DFT results

We ran HSE06 on Hg4SeSnTe4 (Cm) and found that its density ρ is 7.087 g/cm³, its mean NN distance is 2.792 Å, its a-axis length is 23.53 Å, its lattice constant b is 4.557 Å, its lattice parameter c is 6.712 Å and its β angle of the conventional unit cell is 100.5 deg. We ran GGA-PBEsol on CuFe4NiPd2 (P4/mmm) and found that its density ρ is 9.539 g/cm³, its mean NN distance is 2.531 Å, its a-axis length is 5.104 Å, its lattice parameter c is 3.732 Å and its mean bond length between the Cu site and its 12 nearest neighbours is 2.595 Å.